crystal; space group; case; theory; remark; ionization potential [eV]
ZnAs2(001) surface; No. 14; 7.8 Å film; r²SCAN; -; 4.9
ScPoBr; No. 59; two-dimensional structure, 2 layers; HSEsol; -; 5.0
CdSn2Te3; I4/mmm; (100) surface, 8.8 Å film; OFR2; -; 4.6
Mn2PbI6; No. 12; two-dimensional structure, 2 layers; HSE12s; -; 6.7
Ti2Se3; P21/m; (010) surface, 5.3 Å film; HSEsol; doubtful: this k-mesh is coarse for a metal; 5.2
Zn2SnCdTe4(100) surface; No. 82; 9.8 Å film; LDA; -; 5.2
SnCsF3(010) surface; No. 62; 9.0 Å film; HISS+SOC; -; 6.2
ordered W0.5Mo0.5O3; No. 6; two-dimensional structure, 2 layers; rev-vdW-DF2; doubtful; 7.9
ordered Rb0.5K0.5C(010) surface; No. 62; 14.3 Å film; SCAN+rVV10; -; 3.7
SnTeS4; -; neutral tellurium-on-sulfur antisite (TeS) (next to 1 Sn and 2 Te) in a sheet, 36-atom cell; HISS+SOC; doubtful; 6.5
Al2SrGe2O8(11-20) surface; No. 147; 8.0 Å film; HSE; -; 6.7
SrSiO3(010) surface; No. 33; 16.9 Å film; r2SCAN+D3(BJ)-ATM; -; 5.7
PtGeS(100) surface; No. 29; 8.8 Å film; HSE; -; 5.0
Sn2HfS6; No. 12; two-dimensional structure, 2 layers; HSE06@PBE; -; 7.2
fluorite-type RaF2(110) surface; -; 11.2 Å film; HSEsol; -; 7.5
Cs3K2AuAs2; R-3m; (11-20) surface, 11.9 Å film; HSE; -; 2.3
PtSe(101) surface; No. 84; 9.6 Å film; r²SCAN; -; 5.5
MgZn2N2; P-3m1; (10-11) surface, 5.1 Å film; r2SCAN+D3(BJ); -; 3.7
MoO2Cl2; -; oxygen-site hydrogen (HO) (site 2 of 2) in a sheet, 1 in 8; GGA-PBEsol; -; 5.8
Ag4SiO4(001) surface; No. 86; 7.0 Å film; r²SCAN; -; 6.4
TlCs4Cl5(110) surface; No. 79; 22.7 Å film; HSE; -; 5.6
AgF(10-10) surface; No. 194; 13.2 Å film; HSE; -; 6.2
AlGa5N3Sb3(010) surface; No. 8; 5.6 Å film; TASK; -; 5.1
TlCs2Cl5(100) surface; No. 107; 19.3 Å film; GGA-PBEsol; -; 7.2
beta-OsP4(001) surface; -; 18.7 Å film; SCAN; -; 5.4
InAuTe2(001) surface; No. 121; 20.7 Å film; GGA-PBEsol; -; 5.5
ordered Mg0.4Cd0.2Zn0.4Se(100) surface; No. 119; 6.2 Å film; HISS; -; 6.5
ScBiO3; P21/c; (010) surface, 11.1 Å film; GGA-PBEsol; -; 5.7
CeO2; -; (111)-cut slab, about 9 Å thick; r²SCAN; -; 6.6
AgCs3F4(100) surface; No. 71; 6.0 Å film; HSE; -; 4.1
HfS2; No. 166; two-dimensional structure, 4 layers; LDA; -; 6.5
HfSSe; No. 12; two-dimensional structure, 3 layers; r2SCAN+D3(BJ); -; 6.1